Calculated properties

## Al substituting for Co at the Σ3 (112)[1-10] symmetric tilt grain boundary in fluorite CoSi2, 0.96 solute atoms per nm²
DFT (r2SCAN) results
shortest Al-Co distance: 2.32 Å
shortest Al-Si distance: 2.47 Å
Bader charge of the Al solute: 1.94 e
expansion normal to the boundary, relative to the clean one: 0.06 Å